First-principles data

hexagonal InScZn [P-62m], (10-10) facet, slab thickness = 19.7 Å / LDA / mean density of states in a window of roughly ±0.2 eV centred on E_F: 0.772 states/eV per atom
orthorhombic InN6Sc2Y3 [Cmmm], (010) facet, slab thickness = 7.1 Å / PBEsol / ionization potential (IP): 3.39 eV
monoclinic Al2FeLiO6 [C2/m], (010) facet, slab thickness = 8.4 Å / HISS (remark: not the ground state) / electron affinity χ: 4.96 eV
Hf3NbV8 [Cm] / r²SCAN / length of lattice vector a: 8.738 Å / lattice parameter b: 5.045 Å / c lattice constant: 9.115 Å